Experimentally, ZnO (P63mc) has an ionisation energy of 7.3 eV (n-type, depends on adsorbed gases). HSEsol predicts that the zinc monoxide (110) surface (#87) (t$_{film}$ = 17.4 Å) has a VBM depth below vacuum of 6.81 eV. PBEsol+DMFT gives the (001) surface of ZrMoGe (Pnma) (4.1 Å film) a long-time d-shell moment in the paramagnet (maximum over sites) of 0.195 μB, a largest unscreened (instantaneous) d-shell local moment of 1.819 μB and a quasiparticle mass renormalisation of 1.092. Measurements on Pb3O4 (P42/mbc) find a band gap of 2.1 eV (n-type). HSE predicts that substitutional Al on the Pb site (AlPb) (site 1 of 2) in trilead tetraoxide (#55) (site fraction 1/12) has a computed largest gap near E$_F$ of 1.658 eV and a computed HOMO-LUMO energy gap ΔE$_{HL}$ of 0.000 eV. r²SCAN gives SrCa$_2$LaNi (#123) a D(E) averaged from about 0.4 eV below to about 0.4 eV above E$_F$ of 0.862 states/eV per atom. ωB97X predicts that substitutional Rh on the Cu site (RhCu) in delafossite copper(I) gallium oxide (14.3% Rh doping) has a computed HOMO-LUMO energy gap ΔE$_{HL}$ of 5.941 eV, a total magnetization of the cell of 0.000 μB and a maximum site-projected spin moment of 0.000 μB. r2SCAN+D3(BJ)-ATM predicts that N substituting for O in CaBiO2I (Cmcm) (1 in 12) has a ΔE$_{sub}$ of 5.17 eV. r²SCAN gives the Hf$_2$Au$_3$ (110) surface (#139) (t$_{film}$ = 4.9 Å) a D(E) averaged from about 0.2 eV below to about 0.2 eV above E$_F$ of 0.800 states/eV per atom. EV93 predicts that the MgCd$_3$Zn$_2$S$_6$ (10-10) surface (#157) (t$_{film}$ = 6.0 Å) has a VBM depth below vacuum of 5.91 eV. MS-PBEl predicts that the neutral Ba self-interstitial ($\mathrm{Ba_{i}}$) in Ba$_2$Al (#139) (Al-rich limit, 27-atom supercell) (remark: doubtful: it includes the strain energy of another functional's geometry) has a defect formation energy of 1.22 eV. HSE06+D3(BJ) gives MgSn$_3$Zn$_2$O$_6$ (#8) a computed largest gap near E$_F$ of 2.873 eV and a computed HOMO-LUMO energy gap ΔE$_{HL}$ of 2.873 eV. GGA-PBEsol predicts that a neutral vacancy on the Mg sublattice (VMg) (8-fold site) in Mg$_4$Rh$_5$Zn (#123) (40-atom simulation cell) has a D(E) averaged from about 0.4 eV below to about 0.4 eV above E$_F$ of 0.916 states/eV per atom. rev-vdW-DF2 gives BaMg$_5$Al$_2$ (#71) (remark: doubtful: it includes the strain energy of another functional's geometry) an E$_f$ of -0.12 eV atom⁻¹. r²SCAN predicts that substitutional Mg on the Al site (MgAl) (next to 2 P and 2 Sb) in Al$_3$PAsSb (#20) (site fraction 1/12) has a ΔE$_{sub}$ of 0.80 eV. GGA-PBEsol predicts that TaNb$_7$O$_{12}$ (#146) (remark: doubtful: the gap is so narrow that the bands may be inverted) has an electron band mass of 2.22 mₑ. v2-sregTM predicts that the Ti$_6$Ni$_2$N (100) surface (#12) (t$_{film}$ = 20.1 Å) has a work function φ of 4.65 eV. MACE-MPA-0 (machine-learned potential) predicts that Fe6IrAl (C2/m) has a mean atomic volume of 12.5 Å^3/atom.